Computed values

1. HfO2 (Pca21), Al on Hf's site next to Ta on Hf's site, charge -1, spin 1/2, about C1 symmetry, nucleus: Hf with 7 O at 2.02 to 2.28 Å, 3.42 Å from the atom with the most spin: HSE06 (remark: hardly checked against measurements for such a metal; the electron may be partly the host's own; the isotropic part lacks core polarization) ¹⁷⁷Hf isotropic hyperfine parameter a_iso 12.7 MHz, ¹⁷⁷Hf dipolar HFC A_dip (A∥ = A_iso + 2A_dip) 0.36 MHz